Computed values

We ran rev-vdW-DF2 on the reaction Ru(Me-amd)* → Ru* + Me-amd* on Ru(0001) (Me-amd: N,N'-dimethylacetamidinate) (remark: this method missed its lab check) and found that its activation energy (E_a) relative to the adsorbed reactant state is 0.24 eV. We ran RPBE//rev-vdW-DF2 on the reaction MoH(EtCp)2* → MoH(EtCp)* + (EtCp)* on Mo(110) and found that its activation energy (E_a) relative to the adsorbed reactant state is 0.03 eV.